Q: What does r2SCANh give for Al<sub>2</sub>Ga<sub>2</sub>PAs<sub>2</sub>Sb (space group P1)?
A: The energy of mixing from Ga4PAs2Sb and Al4PAs2Sb in the I-4 structure is 3.382 meV/atom.